We ran r²SCAN on GaLa2Se4Y3 (Cm) (remark: doubtful: it includes the strain energy of another functional's geometry) and found that its energy of mixing from La5GaSe4 and Y5GaSe4 in the I4/m structure is 21.99 meV/atom.